First-principles data

Task: estimate the DFT-PBEsol result for adsorbed atomic P on the (0001) surface of Ru in P6$_3$/mmc ((01$\bar{1}$9) vicinal, no reconstruction, terraces averaging 10.5 Å in width separated by alternating A- and B-type steps, coverage of one P per 8.1 Å of step, P adsorbed in an fcc hollow at the close-packed A-step with a square microfacet, binding to 1 Ru in the edge row and 2 Ru in the terrace).
Answer: height above the unrelaxed step edge 1.71 Å, offset from the unrelaxed step edge towards the lower terrace -1.54 Å and shortest P-Ru distance 2.31 Å

Q: What does DFT-PBEsol give for the solute Pt on the (111) surface of Cu in Fm$\bar{3}$m (unreconstructed (557) slab with close-packed, square-faceted ledges and 12.4 Å terraces, Pt as a ledge adatom, 1 per 7.6 Å of ledge)?
A: The height above the unrelaxed step edge is -0.09 Å, the offset from the unrelaxed step edge towards the lower terrace is 2.06 Å and the shortest Pt-Cu distance is 2.46 Å.